Q: What does PBE+D3(BJ) give for GaB4P5 [Cm]?
A: The computed lowest direct band-gap energy E_dir is 0.714 eV.